DFT results

SnMn7Cu8O16 (space group P-1, triclinic)
functional: r2SCAN+U
D_calc: 5.52 g/cc
E_compound − E_competing phases: 32 meV atom⁻¹
electronic density of states at the Fermi level N(EF): 0.11 per eV per atom

PdLaSi3 (space group I4mm, tetragonal)
functional: r2SCAN meta-GGA
D_calc: 5.95 g/cc
E_compound − E_competing phases: 5 meV atom⁻¹
cohesive energy Ec: 5.13 eV per atom
electronic density of states at the Fermi level N(EF): 0.25 per eV per atom

NaGe3P3 (space group Pmc21, orthorhombic)
functional: r2SCAN meta-GGA
D_calc: 3.48 g/cc
E_compound − E_competing phases: -19 meV atom⁻¹
cohesive energy Ec: 3.49 eV per atom

ε-TiO
functional: r2SCAN meta-GGA
D_calc: 5.17 g/cc
E_compound − E_competing phases: -70 meV atom⁻¹
cohesive energy Ec: 6.57 eV per atom
electronic density of states at the Fermi level N(EF): 0.09 per eV per atom
expt.: TiO (cubic, Fm-3m): density 4.93 g/cm³; TiO (phase not stated): cohesive energy 1238.8 kJ/mol (atomisation enthalpy at 298 K)

AlZrHf2N (space group Cmcm, orthorhombic)
functional: r2SCAN meta-GGA
D_calc: 9.63 g/cc
E_compound − E_competing phases: 1 meV atom⁻¹
cohesive energy Ec: 6.46 eV per atom
electronic density of states at the Fermi level N(EF): 0.47 per eV per atom

Nb3GeN (space group Cmcm, orthorhombic)
functional: r2SCAN meta-GGA
D_calc: 8.37 g/cc
E_compound − E_competing phases: 27 meV atom⁻¹
cohesive energy Ec: 6.41 eV per atom
electronic density of states at the Fermi level N(EF): 0.40 per eV per atom

YBO3 (space group P21/c, monoclinic)
functional: r2SCAN+rVV10
D_calc: 4.17 g/cc
cohesive energy Ec: 7.23 eV per atom

HoPtAs (space group P63/mmc)
functional: r2SCAN meta-GGA
D_calc: 12.14 g/cc
E_compound − E_competing phases: -3 meV atom⁻¹
electronic density of states at the Fermi level N(EF): 0.21 per eV per atom

HgCu2SiTeS3 (space group Cm, monoclinic)
functional: r2SCAN meta-GGA
D_calc: 5.66 g/cc
E_compound − E_competing phases: 91 meV atom⁻¹
cohesive energy Ec: 3.38 eV per atom

Al40Sc23PO96 (space group C222, orthorhombic)
functional: r2SCAN meta-GGA
D_calc: 3.84 g/cc
E_compound − E_competing phases: 61 meV atom⁻¹
cohesive energy Ec: 6.63 eV per atom

Cr5Si (space group P-3m1, trigonal)
functional: GGA-PBEsol
D_calc: 7.15 g/cc
E_compound − E_competing phases: 103 meV atom⁻¹
electronic density of states at the Fermi level N(EF): 0.68 per eV per atom

BiLi3Br6 (space group C2/m, monoclinic)
functional: r2SCAN+rVV10
D_calc: 4.52 g/cc
E_compound − E_competing phases: 7 meV atom⁻¹
cohesive energy Ec: 2.99 eV per atom

NbGeAs (space group P4/nmm)
functional: GGA-PBEsol
D_calc: 8.00 g/cc
E_compound − E_competing phases: -13 meV atom⁻¹
electronic density of states at the Fermi level N(EF): 0.31 per eV per atom

Mg2VN3 (space group Cmc21)
functional: r2SCAN meta-GGA
D_calc: 3.27 g/cc
E_compound − E_competing phases: -116 meV atom⁻¹
cohesive energy Ec: 4.90 eV per atom

BeSnP2 (space group I-42d)
functional: r2SCAN+rVV10
D_calc: 3.99 g/cc
E_compound − E_competing phases: 0 meV atom⁻¹
cohesive energy Ec: 3.91 eV per atom

Ru5TaSi4 (space group R-3m, rhombohedral)
functional: r2SCAN meta-GGA
D_calc: 10.12 g/cc
E_compound − E_competing phases: 52 meV atom⁻¹
cohesive energy Ec: 6.40 eV per atom
electronic density of states at the Fermi level N(EF): 0.33 per eV per atom

La3Si6N11 (space group P4bm, tetragonal)
functional: r2SCAN+rVV10
D_calc: 4.90 g/cc
E_compound − E_competing phases: -26 meV atom⁻¹
cohesive energy Ec: 6.31 eV per atom

YNi3Si2 (space group C2/m)
functional: r2SCAN meta-GGA
D_calc: 6.39 g/cc
E_compound − E_competing phases: -6 meV atom⁻¹
cohesive energy Ec: 5.34 eV per atom
electronic density of states at the Fermi level N(EF): 0.47 per eV per atom

ordered Mg0.2Zn0.8O (space group P3m1, trigonal)
functional: r2SCAN+rVV10
D_calc: 5.17 g/cc
E_compound − E_competing phases: 26 meV atom⁻¹
cohesive energy Ec: 4.17 eV per atom

Zr8AlGe7O32 (space group I-4, tetragonal)
functional: HSE06 hybrid DFT
D_calc: 5.92 g/cc
E_compound − E_competing phases: 48 meV atom⁻¹

NbSn3Hf12O32 (space group P1, triclinic)
functional: r2SCAN meta-GGA
D_calc: 8.82 g/cc
E_compound − E_competing phases: 53 meV atom⁻¹
cohesive energy Ec: 7.16 eV per atom

Hg2AgBS4 (space group Pmn21, orthorhombic)
functional: r2SCAN+rVV10
D_calc: 6.57 g/cc
E_compound − E_competing phases: 22 meV atom⁻¹
cohesive energy Ec: 3.19 eV per atom

Sc2La2Ge2O (space group I4/mmm, tetragonal)
functional: r2SCAN+rVV10
D_calc: 5.80 g/cc
E_compound − E_competing phases: -80 meV atom⁻¹
cohesive energy Ec: 5.68 eV per atom
electronic density of states at the Fermi level N(EF): 0.41 per eV per atom

SnNi2Ti2 (space group P42/mnm, tetragonal)
functional: r2SCAN meta-GGA
D_calc: 7.51 g/cc
E_compound − E_competing phases: 13 meV atom⁻¹
cohesive energy Ec: 4.88 eV per atom
electronic density of states at the Fermi level N(EF): 0.46 per eV per atom

Pd3FeLi2 (space group Cmmm, orthorhombic)
functional: r2SCAN meta-GGA
D_calc: 8.07 g/cc
E_compound − E_competing phases: -1 meV atom⁻¹
cohesive energy Ec: 3.68 eV per atom
electronic density of states at the Fermi level N(EF): 0.30 per eV per atom

PbCa3S4 (space group Pmmm, orthorhombic)
functional: r2SCAN+rVV10
D_calc: 3.97 g/cc
E_compound − E_competing phases: 18 meV atom⁻¹
cohesive energy Ec: 4.76 eV per atom

ordered Mg0.5Hg0.5Te (space group I-42d, tetragonal)
functional: r2SCAN+rVV10
D_calc: 5.86 g/cc
E_compound − E_competing phases: 15 meV atom⁻¹
cohesive energy Ec: 2.47 eV per atom

GaK3Te3 (space group P21/c, monoclinic)
functional: r2SCAN+rVV10
D_calc: 3.67 g/cc
E_compound − E_competing phases: 5 meV atom⁻¹
cohesive energy Ec: 2.94 eV per atom

InCd3Pt4 (space group I4/mmm, tetragonal)
functional: r2SCAN+rVV10
D_calc: 15.16 g/cc
E_compound − E_competing phases: 5 meV atom⁻¹
cohesive energy Ec: 4.34 eV per atom
electronic density of states at the Fermi level N(EF): 0.22 per eV per atom

BaGeTeO6 (space group P312, trigonal)
functional: r2SCAN+rVV10
D_calc: 5.51 g/cc
E_compound − E_competing phases: -51 meV atom⁻¹
cohesive energy Ec: 4.90 eV per atom

P4O7 (space group P21/c, monoclinic)
functional: r2SCAN+rVV10
D_calc: 2.57 g/cc
E_compound − E_competing phases: 120 meV atom⁻¹
cohesive energy Ec: 4.91 eV per atom

Al2Au2La (space group P4/nmm, tetragonal)
functional: r2SCAN meta-GGA
D_calc: 9.37 g/cc
E_compound − E_competing phases: -43 meV atom⁻¹
cohesive energy Ec: 4.42 eV per atom
electronic density of states at the Fermi level N(EF): 0.54 per eV per atom